compound; system; theory; remark; result
perovskite (SrTiO3)_8 cell with In occupying 1 and Nb occupying 1 of the Ti positions; most stable configuration found, fully relaxed, P1 symmetry, pseudocubic a ≤ b ≤ c; PBEsol on r2SCAN+rVV10 geometries; not checked against measurements; "mean Born effective charge of Sr along a 2.56 e; mean Born effective charge of Sr along b 2.53 e; mean Born effective charge of Sr along c 2.57 e; mean Born effective charge of Ti along a 6.63 e; mean Born effective charge of Ti along b 6.40 e; mean Born effective charge of Ti along c 6.62 e"
perovskite-phase SrTiO3 with Na occupying 4 of the Sr sites and Nb occupying 4 of the Ti sites in 8 formula units; one SQS realization, zero-stress geometry, s.g. P1, a ≤ b ≤ c in pseudocubic notation; PBEsol on r2SCAN+rVV10 geometries; not checked against measurements; "mean Born effective charge of Sr along a 2.42 e; mean Born effective charge of Sr along b 2.49 e; mean Born effective charge of Sr along c 2.63 e; mean Born effective charge of Na along a 1.13 e; mean Born effective charge of Na along b 1.13 e; mean Born effective charge of Na along c 1.12 e"
Cd-substituted perovskite SrZrO3 (1 Cd on Sr sites per 8 formula units); stress-free, space group Pm, pseudocubic axes a ≤ b ≤ c; PBEsol on r2SCAN+rVV10 geometries; not checked against measurements; "mean Born effective charge of Sr along a 2.47 e; mean Born effective charge of Sr along b 2.54 e; mean Born effective charge of Sr along c 2.50 e; mean Born effective charge of Cd along a 2.29 e; mean Born effective charge of Cd along b 2.75 e; mean Born effective charge of Cd along c 2.41 e"
perovskite-phase SrHfO3 with 2 indium substituted for hafnium and 1 oxygen vacancy for every 8 formula units; configuration: lowest-energy found, stress: none, space group: Pm, axes: pseudocubic (a ≤ b ≤ c); PBEsol on r2SCAN+rVV10 geometries; not checked against measurements; "mean Born effective charge of Sr along a 2.52 e; mean Born effective charge of Sr along b 2.47 e; mean Born effective charge of Sr along c 2.49 e; mean Born effective charge of Hf along a 5.67 e; mean Born effective charge of Hf along b 5.61 e; mean Born effective charge of Hf along c 5.58 e"